## ZrZn2/α-Ga2O3 (11-20) stack
r²SCAN with HSE06 band edges results
remark: this method failed its lab check
electron barrier: 0.65 eV
hole barrier: 3.98 eV